DFT results

[HSE06] Cu1 Ir2 Zn5 (I4/mmm, No. 139), neutral copper on the zinc site (Cu_Zn) (next to 4 Ir and 8 Zn), 32-atom host supercell, chemical potentials taken from the elemental phases (remark: doubtful: it includes the strain energy of another functional's geometry): ΔE_f = -0.09 eV
[r2SCAN+rVV10] rock-salt InP: electronic density of states near the Fermi level (within about 0.4 eV) = 0.468 states/eV per atom
[MGGAC] Ga6 La1 Y2 (P-31m, No. 162): electronic density of states near the Fermi level (within about 0.4 eV) = 0.385 states/eV per atom
[HSE06] N5 Nb2 Ta3 (P-6m2, No. 187), neutral niobium vacancy (V_Nb), 40-atom host supercell: electronic density of states near the Fermi level (within about 0.4 eV) = 0.132 states/eV per atom
[r2SCAN] Si3 Sn1 (P1, No. 1): absorption edge at α = 10 μm⁻¹ = 1.579 eV, reflectivity R(λ = 589 nm) = 56.96 %, optical constant n at 589 nm = 6.178, optical constant k at λ = 589 nm = 2.428, optical constant n at 193 nm = 0.835, optical constant k at λ = 193 nm = 2.592
[PBEsol] As2 Hf1 Ni1 (P4/nmm, No. 129): computed band gap = 0.00 eV
[PBEsol] Ge1 In2 Te6 (C2/c, No. 15), (100) face, film thickness 12.4 Å: mean distance to the closest neighbouring atom = 2.713 Å, geometric slab thickness excluding atomic radii = 11.26 Å, shortest interatomic distance d_min = 2.531 Å
[LDA] Nb5 V1 (C2/m, No. 12), (110) face, film thickness 12.2 Å: work function Φ = 3.37 eV